Calculated properties

At the r²SCAN level, CdP4 [P21/c] (on the lattice of MgP4) shows an average nearest-neighbor distance ⟨dNN⟩ of 2.258 angstrom and a mean Cd-site bond distance (CN = 6) of 2.732 angstrom. At the GGA-PBEsol level, Ge₆Se₂Te₃S [C2, #5] (using the Sn₆Se₂Te₃S cell parameters) shows an average nearest-neighbor distance ⟨dNN⟩ of 2.682 angstrom and a mean Ge-site bond distance (CN = 6) of 3.070 angstrom. At the GGA-PBEsol level, In2ScGaN4 [R3m] (on the lattice of Y2ScGaN4) shows an average nearest-neighbor distance ⟨dNN⟩ of 2.289 angstrom and a mean In-site bond distance (CN = 6) of 2.356 angstrom. According to r²SCAN, orthorhombic perovskite barium metatitanate (+2.25% shear deformation between [001] and [010]) has an average nearest-neighbor distance ⟨dNN⟩ of 2.061 angstrom, a minimum first-shell coordination distance d_min of Ba of 2.771 angstrom and a distance from barium to the furthest atom in its first coordination sphere of 2.978 angstrom. According to r²SCAN, zinc-blende AlP [F-43m] (+4.5% shear strain between [110] and [001]) has an average nearest-neighbor distance ⟨dNN⟩ of 2.352 angstrom, a minimum first-shell coordination distance d_min of P of 2.352 angstrom and a distance from phosphorus to the furthest atom in its first coordination sphere of 2.395 angstrom. According to r²SCAN, Li₂CdSnS₄ [I4̄2m, #121] ((001)-plane biaxial strain: +3%, cell clamped out of plane) has an average nearest-neighbor distance ⟨dNN⟩ of 2.465 angstrom, a minimum first-shell coordination distance d_min of Li of 2.491 angstrom and a distance from lithium to the furthest atom in its first coordination sphere of 2.491 angstrom. At the r²SCAN level, InGa₂NAs₂ [Imm2, #44] (+1.12% shear deformation between [100] and [001]) shows an average nearest-neighbor distance ⟨dNN⟩ of 2.280 angstrom, a minimum first-shell coordination distance d_min of N of 2.110 angstrom and a distance from nitrogen to the furthest atom in its first coordination sphere of 2.241 angstrom. At the r²SCAN level, caesium calcium iodide [Cmcm, #63] (using the CsPbI₃ cell parameters) shows an average nearest-neighbor distance ⟨dNN⟩ of 3.346 angstrom and a mean Ca-site bond distance (CN = 6) of 3.199 angstrom. According to r²SCAN, calcium pyrotantalate [C2/m, #12] (remark: doubtful: two programs disagree under PBEsol) has an average nearest-neighbor distance ⟨dNN⟩ of 1.941 angstrom and a unit cell dimension b of 9.698 angstrom. According to GGA-PBEsol, HfPdGe [F-43m] (on the lattice of TiPdGe) has an average nearest-neighbor distance ⟨dNN⟩ of 2.548 angstrom and a mean Hf-site bond distance (CN = 4) of 2.548 angstrom. According to GGA-PBEsol, A15 Mo3Si [Pm-3n] (on the lattice of Mo3Al) has an average nearest-neighbor distance ⟨dNN⟩ of 2.534 angstrom and a mean Si-site bond distance (CN = 12) of 2.752 angstrom. At the r²SCAN level, TiRu2Ge [Fm-3m] (+5.4% shear strain between [110] and [001]) shows an average nearest-neighbor distance ⟨dNN⟩ of 2.547 angstrom, a minimum first-shell coordination distance d_min of Ti of 2.551 angstrom and a distance from titanium to the furthest atom in its first coordination sphere of 2.679 angstrom. At the r²SCAN level, InN [F-43m] (+2% uniaxial strain along [110], other dimensions held) shows an average nearest-neighbor distance ⟨dNN⟩ of 2.177 angstrom, a minimum first-shell coordination distance d_min of N of 2.177 angstrom and a distance from nitrogen to the furthest atom in its first coordination sphere of 2.186 angstrom. At the r²SCAN level, TiAgCu₄ [F4̄3m, #216] (+3% shear deformation between [001] and [110]) shows an average nearest-neighbor distance ⟨dNN⟩ of 2.522 angstrom, a minimum first-shell coordination distance d_min of Ti of 2.790 angstrom and a distance from titanium to the furthest atom in its first coordination sphere of 2.986 angstrom. According to r²SCAN, Fr₂MnI₂Cl₄ [I4/mmm, #139] ((001)-plane biaxial strain: +1%, cell clamped out of plane) has an average nearest-neighbor distance ⟨dNN⟩ of 2.726 angstrom, a minimum first-shell coordination distance d_min of Mn of 2.281 angstrom and a distance from manganese to the furthest atom in its first coordination sphere of 2.281 angstrom. At the r²SCAN level, HfV₂SiC₄ [P3m1, #156] (using the HfCr₂SiC₄ cell parameters) shows an average nearest-neighbor distance ⟨dNN⟩ of 1.903 angstrom and a mean V-site bond distance (CN = 4) of 1.916 angstrom.